tetragonal Ba6Hf5S16 [I4/mmm, no. 139]; r²SCAN+rVV10; minimum Hf–S interatomic distance: 2.47 Å; minimum Ba–S interatomic distance: 3.10 Å
monoclinic TlHgICl2 [P2_1/m, no. 11]; r²SCAN+rVV10; minimum Hg–Cl interatomic distance: 2.50 Å; minimum Hg–I interatomic distance: 2.67 Å; minimum Tl–Cl interatomic distance: 3.21 Å
beta-Ca2SiO4 [P21/c]; r2SCAN meta-GGA; minimum Si–O interatomic distance: 1.61 Å; minimum Ca–O interatomic distance: 2.23 Å
Nb3TeI7 [P63mc]; r²SCAN+rVV10; minimum Nb–Te interatomic distance: 2.71 Å; minimum Nb–I interatomic distance: 2.75 Å
CuIn3As2Se2 [P-4m2]; r²SCAN+rVV10; minimum Cu–Se interatomic distance: 2.43 Å; minimum In–As interatomic distance: 2.61 Å
monoclinic RbZn4(BO3)3 [P2/c, no. 13]; r2SCAN meta-GGA; minimum B–O interatomic distance: 1.34 Å; minimum Zn–O interatomic distance: 1.90 Å; minimum Rb–O interatomic distance: 2.99 Å
monoclinic Ba4Ga2O7 [P2_1/c, no. 14]; r2SCAN meta-GGA; minimum Ga–O interatomic distance: 1.82 Å; minimum Ba–O interatomic distance: 2.59 Å
monoclinic MgZn2V3O8 [C2/m, no. 12]; r²SCAN+U; minimum V–O interatomic distance: 1.94 Å; minimum Zn–O interatomic distance: 1.94 Å; minimum Mg–O interatomic distance: 2.04 Å
marcasite-type RuAs2; r2SCAN meta-GGA; minimum Ru–As interatomic distance: 2.46 Å
rhombohedral YFe2O4 [R-3m, no. 166]; r2SCAN meta-GGA; minimum Fe–O interatomic distance: 1.95 Å; minimum Y–O interatomic distance: 2.27 Å
rhombohedral Ti2AsTe2 [R-3m, no. 166]; r²SCAN+rVV10; minimum Ti–As interatomic distance: 2.57 Å; minimum Ti–Te interatomic distance: 2.77 Å
tetragonal Sr4Fe3RuO12 [P4/mmm, no. 123]; r2SCAN meta-GGA; minimum Fe–O interatomic distance: 1.87 Å; minimum Ru–O interatomic distance: 1.92 Å; minimum Sr–O interatomic distance: 2.70 Å
triclinic RbInGe2Br8 [P-1, no. 2]; r²SCAN+rVV10; minimum Ge–Br interatomic distance: 2.45 Å; minimum In–Br interatomic distance: 2.54 Å; minimum Rb–Br interatomic distance: 3.40 Å
monoclinic MgV8O20 [Pm, no. 6]; r²SCAN+U+rVV10; minimum V–O interatomic distance: 1.57 Å; minimum Mg–O interatomic distance: 1.98 Å
monoclinic CaLaBiFeO6 [Pc, no. 7]; r²SCAN+U; minimum Fe–O interatomic distance: 2.01 Å; minimum Bi–O interatomic distance: 2.20 Å; minimum Ca–O interatomic distance: 2.36 Å; minimum La–O interatomic distance: 2.39 Å
PaSeBr [Pmmn]; r²SCAN+rVV10; minimum Pa–Se interatomic distance: 2.83 Å; minimum Pa–Br interatomic distance: 2.88 Å
cubic HgRh2Se4 [Fd-3m, no. 227]; r2SCAN meta-GGA; minimum Rh–Se interatomic distance: 2.50 Å; minimum Hg–Se interatomic distance: 2.65 Å
monoclinic ordered InTe0.75Se0.25 [P2/c, no. 13]; r²SCAN+rVV10; minimum In–Se interatomic distance: 2.96 Å; minimum In–Te interatomic distance: 3.03 Å
monoclinic Sr3B2S6 [C2/c, no. 15]; r2SCAN meta-GGA; minimum B–S interatomic distance: 1.81 Å; minimum Sr–S interatomic distance: 3.03 Å
triclinic Eu2Co(SO4)2(TeO3)2 [P-1, no. 2]; r²SCAN+U; minimum S–O interatomic distance: 1.47 Å; minimum Te–O interatomic distance: 1.88 Å; minimum Co–O interatomic distance: 1.99 Å; minimum Eu–O interatomic distance: 2.37 Å
Li2SeI6 [R-3]; r²SCAN+rVV10; minimum Se–I interatomic distance: 2.83 Å; minimum Li–I interatomic distance: 2.93 Å
orthorhombic Al2Mo3O12 [Pbcn, no. 60]; r2SCAN meta-GGA; minimum Mo–O interatomic distance: 1.76 Å; minimum Al–O interatomic distance: 1.87 Å
hexagonal MnMoN2 [P6_3/mmc, no. 194]; r2SCAN meta-GGA; minimum Mo–N interatomic distance: 2.12 Å; minimum Mn–N interatomic distance: 2.20 Å
tetragonal In4As3Se [I-42m, no. 121]; r²SCAN+rVV10; minimum In–As interatomic distance: 2.65 Å; minimum In–Se interatomic distance: 2.75 Å